DFT results

We ran DFT (PBEsol) on GeSbCl (space group P3m1, No. 156) and found that its V/N is 25.7 Å3/atom.

When ordered PbSe0.25S0.75 (space group P4/mmm, No. 123) is calculated with DFT-LDA, the computed minimum vertical band gap is 0.168 eV.

We ran PBE0 on Ga8Te2Se3S3 (space group P3m1, No. 156) and found that its computed minimum vertical band gap is 1.699 eV.

We ran PBE+U on Li2ZrMn3O8 (space group Cc, No. 9) and found that its a is 5.849 Å, its unit cell dimension b is 10.61 Å, its lattice constant c is 9.828 Å and its angle between the a and c axes of the conventional cell is 90.10 degrees.

We ran RPBE on AuAg2In (space group P3m1) and found that its E_f is -0.01 eV per atom.

We ran PBE+D4 on CdHgSTe (space group Pmm2, No. 25) and found that its V/N is 30.3 Å3/atom.

When ordered Mg0.6Zn0.4O (space group C2/m, No. 12) ([001] axis strained uniaxially by +1.5%) is calculated with DFT (PBEsol), the d_max from O to its first coordination shell is 2.144 Å and the mean transverse normal strain is -0.319 %.

When Cd3ZnS3Se (space group Imm2, No. 44) is calculated with PET-OMat-S (machine-learned potential), the bulk modulus B_0 is 54 GPa.

When Mg2GeO2S2 (space group Cm, No. 8) is calculated with DFT (PBEsol), the a is 11.60 Å, the unit cell dimension b is 6.701 Å, the lattice constant c is 5.453 Å, the calculated density is 3.409 g cm⁻³, the average nearest-neighbor distance is 2.011 Å and the angle between the a and c axes of the conventional cell is 91.64 degrees.

We ran DFT (PBEsol) on ordered W0.6Mo0.4 (space group C2/m, No. 12) (biaxially strained by -2% in the (010) plane) and found that its DOS within ~0.2 eV of E_F is 0.527 states/eV per atom.

When ordered AlP0.5As0.5 (space group Pm, No. 6) is calculated with DFT (PBEsol), the V/N is 21.7 Å3/atom.

We ran DFT (PBEsol) on Hf2Ag (space group I4/mmm, No. 139) and found that its DOS within ~0.2 eV of E_F is 0.409 states/eV per atom and its Fermi velocity averaged over the Fermi surface is 4.822 10⁵ m/s.

When Mg2CaHgO4 (space group R3m, No. 160) (external pressure of 15 GPa) is calculated with PBE+D3(BJ), the V/N is 10.7 Å3/atom.

When TiSiO4 (space group Cmmm, No. 65) is calculated with DFT (PBEsol), the hole effective mass m_h* harmonically averaged over directions is 1.838 m0.

We ran DFT (PBEsol) on a two-dimensional crystal of Ti2Sn2S7Se and found that its vacuum work function is 6.10 eV.

We ran DFT (PBE) on Rb2CdHfSe4 (space group P-6m2, No. 187) (ε_biax = +1.5% in the (0001) plane, all other strains zero) and found that its average nearest-neighbor distance is 2.797 Å, its min. Se–1NN distance is 2.528 Å and its d_max from Se to its first coordination shell is 2.768 Å.

When HfZrSnSe6 (space group P3m1, No. 156) (in the unit cell of HfZrTiSe6) is calculated with HSE06 hybrid DFT (remark: doubtful: the step to a band edge, which was taken from another method's bands, may not hold here), the computed energy gap is 0.59 eV.

When ordered Mg0.375Zn0.625O (space group Pm, No. 6) is calculated with DFT (PBEsol), the E_f is -1.95 eV per atom.

We ran MACE-MPA-0 (machine-learned potential) on ordered NiS0.5Se0.5 (space group P-6m2, No. 187) and found that its lowest zone-center optical phonon frequency (negative if imaginary) is 69.33 cm-1.

We ran SevenNet-l3i5 (machine-learned potential) on TeSnO4 (space group Cmmm, No. 65) (remark: without LO-TO splitting) and found that its ω_max(Γ) is 605 cm-1.

When Na2GaAlO4 (space group C2/m) is calculated with DFT (PBEsol), the lowest zone-center optical phonon frequency (negative if imaginary) is 176.1 cm-1, the relative permittivity ε_r (electronic contribution, averaged over directions) is 3.268 and the isotropically averaged refractive index n(λ → ∞) is 1.808.

When Na3ScF6 (space group P21/c) (+2% biaxial strain in the (001) plane, other dimensions held) is calculated with DFT (PBEsol), the average nearest-neighbor distance is 2.109 Å, the min. Sc–1NN distance is 2.018 Å and the d_max from Sc to its first coordination shell is 2.033 Å.

We ran PBE+D3(BJ) on SnCdO2 (space group I4mm) and found that its V/N is 18.7 Å3/atom.

When CoNi4Si10 (space group I4/m) is calculated with DFT-LDA, the V/N is 12.6 Å3/atom.

We ran HSE06+D3(BJ)-ATM on ZrSiN2O (space group Cc, No. 9) (in the unit cell of GeSiN2O) and found that its computed energy gap is 4.55 eV.

We ran revTPSS on a sheet of WMoTe4 (+1.2% biaxial strain in its plane) and found that its electron effective mass is 0.39 m0.

We ran MEAM (force field) on FeAl (space group Pm-3m, No. 221) (biaxially strained by +1.2% in the (001) plane) (remark: without LO-TO splitting) and found that its ω_max(Γ) is 235 cm-1.

When GeSi7 (space group Pm) (-1.2% uniaxial strain along [001]) is calculated with PET-MAD-S 1.6 (machine-learned potential), the V/N is 20.3 Å3/atom.

We ran r2SCAN meta-GGA on ordered Ta0.2Nb0.8N (space group Amm2, No. 38) (biaxially strained by +1.5% in the (001) plane) and found that its V/N is 11.1 Å3/atom.

We ran LDA+U on NaCrO2 (space group C2/m) and found that its largest on-site spin moment is 2.734 μ_B.

When MnCoAgSn (space group F-43m) (+1.6% uniaxial strain along [111]) is calculated with WC, the DOS within ~0.2 eV of E_F is 0.797 states/eV per atom, the Fermi velocity averaged over the Fermi surface is 3.715 10⁵ m/s, the spin polarisation near the Fermi level is -37.02 % and the largest on-site spin moment is 3.402 μ_B.

We ran rigid-ion Morse (force field) on ordered Ge0.25Si0.75O2 (space group C2/m, No. 12) (biaxially strained by -0.8% in the (001) plane) and found that its lowest zone-center optical phonon frequency (negative if imaginary) is 208.3 cm-1.